Simulation summary

Within DFT (r2SCAN), CuTe2I (space group P1) is found to have a CBM effective mass of 0.32 m0. tetragonal Ag2GeMgTe4 (space group I-4) was studied in r²SCAN+rVV10, where its CBM effective mass equals 0.30 m0. tetragonal Ga2GeN4Zn (space group P-42m) was studied in DFT (r2SCAN), where its CBM effective mass equals 0.19 m0. Within r²SCAN+rVV10, BaThBr6 (space group Pmma) is found to have a CBM effective mass of 13.42 m0. monoclinic FeKSSe (space group C2/m) was studied in DFT (r2SCAN), where its CBM effective mass equals 6.00 m0. Within DFT (r2SCAN), trigonal Al2K2O7Sb2 (space group P-3m1) is found to have a CBM effective mass of 0.73 m0. Within r²SCAN+rVV10, ZrTiSe2S4 (space group Pm) is found to have a CBM effective mass of 0.30 m0. tetragonal intermetallic ScNbCo2Bi2 (space group I-42d) was studied in r²SCAN+rVV10, where its CBM effective mass equals 1.41 m0. CaHBr (space group P4/nmm) was studied in r²SCAN+rVV10, where its CBM effective mass equals 0.75 m0. Within r²SCAN+rVV10, tetragonal Tl2FeGaSe4 (thallium iron gallium selenide) (space group P-4m2) is found to have a CBM effective mass of 0.46 m0. Within r²SCAN+rVV10, B2 thallous chloride is found to have a CBM effective mass of 0.25 m0. In experiments on it, the electron mass is 0.56 m_e (polaron mass, cyclotron resonance). LuAgS2 (space group I41/amd) was studied in DFT (r2SCAN), where its CBM effective mass equals 0.30 m0. trigonal AlHSe (space group P3m1) was studied in HSE06 with spin-orbit coupling where it matters, where its CBM effective mass equals 0.45 m0. chalcopyrite AgAlS2 (space group I-42d) was studied in DFT (r2SCAN), where its CBM effective mass equals 0.25 m0. tetragonal dimagnesium nickel tetrahydride (Mg2NiH4) (space group P41212) was studied in r²SCAN, without spin-orbit coupling, where its CBM effective mass equals 0.73 m0. rhombohedral ClI2Rb (space group R3m) was studied in r²SCAN+rVV10, where its CBM effective mass equals 1.00 m0.